Calculated properties

Formula & Symmetry & Functional & Remark & net magnetic moment μ [μB/atom] \\
\hline
spinel MgRh2O4 & - & r2SCAN & - & 0.00 \\
Ni3GaTe2 & P63/mmc, #194 & r2SCAN+rVV10 & - & 0.00 \\
La3IrSn & Pnma, #62 & r2SCAN & - & 0.00 \\
Na2Ga2GeS6 & Fdd2, #43 & r2SCAN+rVV10 & - & 0.00 \\
Dy2ZrS5 & Pnma, #62 & r2SCAN+rVV10 & 4f moments left out & 0.00 \\
CaPbTi2O6 & Amm2, #38 & PBEsol & - & 0.00 \\
Sc2Os5B4 & Pbam, #55 & r2SCAN & - & 0.00 \\
ZrGeTe & P4/nmm & r2SCAN+D4 & - & 0.00 \\
ZnAu2O4 & I41/amd, #141 & r2SCAN+U & - & 0.00 \\
CaMnO3 & Pnma, #62 & r2SCAN & - & 0.00 \\
Pr4GaGe3 & Pmm2, #25 & r2SCAN+rVV10 & 4f moments left out; the magnetic order is undecided & 0.00 \\
PbGe3Te4 & R3m, #160 & r2SCAN+rVV10 & - & 0.00 \\
PdTe5 & P2/m, #10 & r2SCAN & - & 0.00 \\
VSe5 & Cmcm, #63 & r2SCAN+rVV10 & - & 0.00 \\
GdV2O4 & I41/amd, #141 & HSE06 & - & 0.00 \\
GaSiTe & R-3m, #166 & r2SCAN+D4 & - & 0.00 \\
Y2VO4(AsO4) & I-4m2, #119 & r2SCAN+U & - & 0.00 \\
AgCd2InS4 & Cm & r2SCAN & - & 0.00 \\
LaAsO3 & P21/m & HSE06 & - & 0.00 \\
orthorhombic GeS & Pnma & r2SCAN+D3 & - & 0.00 \\
InAlO3 & P63/mmc, #194 & HSE06 & - & 0.00 \\
Y4O4S3 & Amm2, #38 & HSE06 & - & 0.00 \\
GeS2 & Fdd2, #43 & r2SCAN & - & 0.00 \\
Rb2TeO3 & C2/m, #12 & r2SCAN & - & 0.00 \\
CaGd2Te4 & I-42d, #122 & r2SCAN & - & 0.00 \\
Ba2Hf7O16 & R-3, #148 & r2SCAN & - & 0.00 \\
Mg2CdS3 & P-3m1, #164 & r2SCAN+rVV10 & - & 0.00 \\
rucklidgeite (PbBi2Te4) & - & vdW-DF3-opt2 & - & 0.00 \\
ZnBe3Se4 & R3m, #160 & r2SCAN & - & 0.00 \\
MgSnO3 & Pnma, #62 & r2SCAN & - & 0.00 \\
Ba2Ag3Hg2 & Cmcm & r2SCAN & - & 0.00 \\
Y4Pd3Ga & Pmm2, #25 & r2SCAN & - & 0.00 \\